Simulation summary

## Co2AsPO8 (P-1, triclinic)
r2SCAN+D3(BJ) results
frequency of the highest optical mode at Γ in the computed cell: 758.5 cm⁻¹
mixing energy relative to CoAsO4 and CoPO4 in the C2/m structure: 5.721 meV atom⁻¹

## SrCaAsI (R3m, rhombohedral)
PET-OMAD-S (machine-learned potential) results
remark: without LO-TO splitting
maximum zone-center phonon frequency (no LO-TO splitting): 193 cm⁻¹

## M-type LuTaO4 (C2/c, monoclinic)
r²SCAN results
lattice constant a: 6.936 Å
b-axis length: 10.85 Å
lattice constant c: 5.038 Å
D_calc: 9.752 g cm⁻³
nearest-neighbor distance averaged over all atoms: 1.959 Å
angle β between the conventional lattice vectors a and c: 131.0 deg
experimental value: LuTaO4 (phase not stated): density 9.75 g/cm³

## Al2PAs (P3m1), -1.5% uniaxial strain along [0001]
LDA results
calculated smallest direct gap: 1.798 eV

## Mo4GeSn3 (P-43m, cubic)
HSE results
magnetization M: 1.02 μB/atom

## MgAu2Al (P4/mmm, tetragonal)
optB86b-vdW results
electronic density of states near the Fermi level (within about 0.2 eV): 0.263 states/eV per atom
mean Fermi velocity ⟨vF⟩: 12.22 10⁵ m/s

## In3AsO4 (P63, hexagonal)
HSE results
calculated band gap Eg: 1.84 eV

## Hf3SnO8 (I-42m, tetragonal), +2.4% equibiaxial strain in (001)
r²SCAN results
remark: without LO-TO splitting
maximum zone-center phonon frequency (no LO-TO splitting): 690 cm⁻¹

## YSc2In3Te4S2 (C2, monoclinic)
HSE results
directionally averaged hole effective mass (harmonic mean): 0.327 mₑ

## TiW2Sb (P42/mmc, tetragonal)
BEEF-vdW results
atomic volume: 17.0 A^3/atom

## Al2ScSn (P4/mmm, tetragonal)
r²SCAN results
formation enthalpy: -0.34 eV per atom

## CaLiLuIn (F-43m, cubic)
HSE results
elastic stiffness coefficient c44: 40.74 GPa
Poisson's ratio (Voigt–Reuss–Hill average): 0.200
longitudinal acoustic velocity (polycrystalline average): 3.886 km s⁻¹
polycrystalline transverse sound velocity: 2.379 km s⁻¹
Debye temperature ΘD from the average sound velocity: 262.6 K

## Ti2VAu (P4/mmm, tetragonal)
GGA-PBEsol results
ρλ perpendicular to the c-axis: 7.228 10⁻¹⁶ Ω m²
(ρλ)_c: 10.80 10⁻¹⁶ Ω m²
Poisson's ratio (Voigt–Reuss–Hill average): 0.368
longitudinal acoustic velocity (polycrystalline average): 4.869 km s⁻¹
polycrystalline transverse sound velocity: 2.222 km s⁻¹
Debye temperature ΘD from the average sound velocity: 299.7 K

## In2GaAl2As5 (I-4m2, tetragonal), same cell size and shape as In2GaAl2P5
DD-r2SCANH+SOC results
calculated smallest direct gap: 1.898 eV

## Au2AgCu (Immm, orthorhombic)
GGA-PBEsol results
resistivity ρ at 300 K: 2.9 μΩ cm

## CaPtSn2Si (I4mm, tetragonal)
MS1 results
electronic density of states near the Fermi level (within about 0.2 eV): 0.250 states/eV per atom